First-principles data

* cubic Ga<sub>3</sub>AlP<sub>4</sub> (P-43m), Zr-on-Ga substitution (Zr<sub>Ga</sub>), an ordered alloy: DFT-HSE06 distance from the Zr atom to its nearest neighbour, P (charge +1) 2.51 Å, displacement of the Zr atom from the lattice site (charge +1) 0.03 Å, distance from the Zr atom to its nearest neighbour, P (charge 0) 2.51 Å, displacement of the Zr atom from the lattice site (charge 0) 0.02 Å, distance from the Zr atom to its nearest neighbour, P (charge -1) 2.51 Å, displacement of the Zr atom from the lattice site (charge -1) 0.02 Å